{"formula": "a-Si3N4 with 4.3 NH2/nm² and 4.3 NH/nm²", "case": "reaction N-H* + Ru(tmm)(CO)3 → N-Ru(CO)3(tmm·H)* (Ru(tmm)(CO)3 = tricarbonyl(trimethylenemethane)ruthenium) at a full inhibitor layer of benzenethiol (bound by PhSH + NH2* → C6H5S* + NH3; 3.4 per nm²), less one molecule per cell,, in-plane cell area 1.16 nm², pressure of the gas 10 Pa", "xc": "transition-state theory on HSE06-D3(BJ)//r²SCAN+rVV10", "remark": "not checked against measurements; its edge-sharing tetrahedra may be unusually reactive; one patch of a glass that a learned potential made; the slab has a lower form; with estimated vibrations", "k_B T² d ln k/dT for the reaction from the adsorbed state at 250 °C [eV]": 1.55, "lg(k/s⁻¹) for the reaction starting from the adsorbed state, 250 °C": -1.7, "log10 of the reverse rate constant in s⁻¹ at 250 °C": 5.2, "log₁₀ of the forward reaction rate per surface site (s⁻¹) at 250 °C, back reaction ignored": -10.6}
{"formula": "clean Ru(0001)", "case": "reaction CH3O3S* + H2 → MeSO3H + H* at a full inhibitor layer of methanesulfonic acid (bound by MeSO3H → CH3SO3* + ½ H2; 5.7 per nm²), in-plane cell area 1.57 nm², pressure of the gas 10 Pa", "xc": "transition-state theory on r²SCAN+rVV10", "remark": "this method missed its lab check on layers' densities and losses; a higher saddle may lie on the way; the reference surface relaxed to a lower form", "k_B T² d ln k/dT for the reaction from the adsorbed state at 250 °C [eV]": 1.49, "log10 of the pre-exponential factor for the reaction from the adsorbed state in s⁻¹ at 250 °C": 12.9, "lg(k/s⁻¹) for the reaction starting from the adsorbed state, 250 °C": -1.4, "log10 of the reverse rate constant in s⁻¹ at 250 °C": 12.7, "log10 of the reaction probability at 250 °C": -16.8}
{"formula": "amorphous SiO2 with 4.1 OH per nm²", "case": "reaction O-H* + MoO2Cl2 → O-MoO2Cl* + HCl at a full inhibitor layer of pinacolborane (bound by HBpin + H* → BC6H12O2* + H2; 2.8 per nm²), 1.45 nm² cell, gas at 10 Pa", "xc": "transition-state theory on optB88-vdW//r²SCAN+rVV10", "remark": "not checked against measurements; one patch of a glass that a learned potential made; the reference layer relaxed to a lower form; the slab has a lower form; with estimated vibrations", "k_B T² d ln k/dT for the reaction from the adsorbed state at 400 °C [eV]": 1.75, "lg(k/s⁻¹) for the reaction starting from the adsorbed state, 400 °C": -0.8, "log10 of the reverse rate constant in s⁻¹ at 400 °C": 11.8, "log10 of the reaction probability at 400 °C": -13.8}
{"formula": "amorphous HfO2 with 6.7 OH/nm²", "case": "reaction O-H* + HfI4 → O-HfI3* + HI at a full inhibitor layer of bis(dimethylamino)dimethylsilane (bound by SiMe2(NMe2)2 + H* → SiC4H12N* + C2H7N; 1.7 per nm²), less one molecule per cell,, in-plane cell area 1.19 nm², pressure of the gas 10 Pa", "xc": "transition-state theory on rev-vdW-DF2//r²SCAN+rVV10", "remark": "not checked against measurements; from a constrained structure, not a true saddle; one patch of a glass that a learned potential made; the top may be a constrained point on the way into the layer; with estimated vibrations", "k_B T² d ln k/dT for the reaction from the adsorbed state at 250 °C [eV]": 0.30, "lg(k/s⁻¹) for the reaction starting from the adsorbed state, 250 °C": 10.6, "log10 of the reaction probability at 250 °C": 0.0}
{"formula": "amorphous Al2O3 with 7.2 OH/nm²", "case": "reaction [C2H3O2]* + WCl5 → Cl* + [C2H3O2]WCl4* at a full inhibitor layer of acetic acid (bound by AcOH + OH* → C2H3O2* + H2O; 5.4 per nm²), less one molecule per cell,, in-plane cell area 1.11 nm², pressure of the gas 10 Pa", "xc": "transition-state theory on optB88-vdW//r²SCAN+rVV10", "remark": "not checked against measurements; from a constrained structure, not a true saddle; one patch of a glass that a learned potential made; the reference layer relaxed to a lower form; the slab has a lower form; with estimated vibrations", "k_B T² d ln k/dT for the reaction from the adsorbed state at 400 °C [eV]": 1.84, "lg(k/s⁻¹) for the reaction starting from the adsorbed state, 400 °C": -0.6, "log10 of the reverse rate constant in s⁻¹ at 400 °C": 8.2, "log₁₀ of the forward reaction rate per surface site (s⁻¹) at 400 °C, back reaction ignored": -3.2}
{"formula": "clean W(110)", "case": "reaction MoCp2H2 → MoH(C5H5)2* + H* (MoCp2H2 = bis(cyclopentadienyl)dihydridomolybdenum) at a full inhibitor layer of (dimethylamino)trimethylsilane (bound by SiMe3(NMe2) → SiC5H14N* + ½ H2; 2.0 per nm²), less one molecule per cell,, in-plane cell area 1.48 nm², pressure of the gas 10 Pa", "xc": "transition-state theory on rev-vdW-DF2//r²SCAN+rVV10", "remark": "not checked against measurements; from a constrained structure, not a true saddle; with estimated vibrations", "k_B T² d ln k/dT for the reaction from the adsorbed state at 250 °C [eV]": 0.33, "lg(k/s⁻¹) for the reaction starting from the adsorbed state, 250 °C": 10.0, "log10 of the reaction probability at 250 °C": 0.0}
{"formula": "pristine (100) surface of TiN", "case": "reaction RuO4 → RuO3* + O* at a full inhibitor layer of pyridine (bound by pyridine → C5H4N* + ½ H2; 4.5 per nm²), less one molecule per cell,, in-plane cell area 1.78 nm², pressure of the gas 10 Pa", "xc": "transition-state theory on optB88-vdW//r²SCAN+rVV10", "remark": "not checked against measurements; its electronic state is in doubt; with estimated vibrations", "k_B T² d ln k/dT for the reaction from the adsorbed state at 250 °C [eV]": 0.40, "lg(k/s⁻¹) for the reaction starting from the adsorbed state, 250 °C": 9.3, "log10 of the reverse rate constant in s⁻¹ at 250 °C": 9.8, "log₁₀ of the forward reaction rate per surface site (s⁻¹) at 250 °C, back reaction ignored": 4.3}